Task: estimate the rigid-ion Morse (force field) result for Ba3MgO4 (space group No. 167).
Answer: elastic constant C44 24.98 GPa, Γ-point frequency of the computational cell's topmost phonon branch 656.9 cm⁻¹, ν_H 0.282, longitudinal wave speed c_L in a polycrystal 4.246 km/s, v_t (polycrystal) 2.340 km/s and Debye temperature from elastic constants 291.3 K

Q: What does PET-OMAD-S (machine-learned potential) give for MgCdS2 (space group I-42d)?
A: The elastic constant C44 is 24.47 GPa, the ν_H is 0.369, the longitudinal wave speed c_L in a polycrystal is 4.761 km/s, the v_t (polycrystal) is 2.167 km/s and the Debye temperature from elastic constants is 253.6 K.